According to DFT (r2SCAN), the 193Ir Mössbauer spectrum of Ca3Ir2Si3 (Cmcm) has an iridium quadrupole splitting Δ of 2.52 mm/s, a V_zz at the Ir nucleus of 16.3 ×10²¹ V/m² and an iridium electric field gradient (EFG) asymmetry parameter of 0.04.
According to DFT (r2SCAN), the Mössbauer hyperfine parameters of 197Au in orthorhombic AuRh2Ta (Pmmn, No. 59) has a gold quadrupole splitting Δ of 0.64 mm/s, a V_zz at the Au nucleus of 5.50 ×10²¹ V/m² and a gold electric field gradient (EFG) asymmetry parameter of 0.81.
According to DFT (r2SCAN), the 193Ir Mössbauer spectrum of ScIr2Ga (P4/mmm) has an iridium quadrupole splitting Δ of 3.07 mm/s, a V_zz at the Ir nucleus of 19.5 ×10²¹ V/m² and an iridium electric field gradient (EFG) asymmetry parameter of 0.33.
According to DFT (r2SCAN), the 193Ir Mössbauer spectrum of CaIrAs (P213) has an iridium quadrupole splitting Δ of 3.41 mm/s, a V_zz at the Ir nucleus of 22.1 ×10²¹ V/m² and an iridium electric field gradient (EFG) asymmetry parameter of 0.00.
According to DFT (r2SCAN), the 197Au Mössbauer spectrum of Ag9Au2Sb (P4/mmm) has a gold quadrupole splitting Δ of 0.23 mm/s.
At the DFT (r2SCAN) level, the Mössbauer hyperfine parameters of 193Ir in tetragonal Sn2Ir2La (I4/mmm, No. 139) shows an iridium quadrupole splitting Δ of -0.98 mm/s, a V_zz at the Ir nucleus of -6.38 ×10²¹ V/m² and an iridium electric field gradient (EFG) asymmetry parameter of 0.00.
According to DFT (r2SCAN), the Mössbauer hyperfine parameters of 197Au in hexagonal AuCuCa2As2 (P-6m2, No. 187) has a gold quadrupole splitting Δ of 5.32 mm/s, a V_zz at the Au nucleus of 50.1 ×10²¹ V/m² and a gold electric field gradient (EFG) asymmetry parameter of 0.00.
According to DFT (r2SCAN), the Mössbauer hyperfine parameters of 197Au in monoclinic Ga2AuSc8 (C2/m, No. 12) has a gold quadrupole splitting Δ of -0.55 mm/s, a V_zz at the Au nucleus of -5.02 ×10²¹ V/m² and a gold electric field gradient (EFG) asymmetry parameter of 0.39.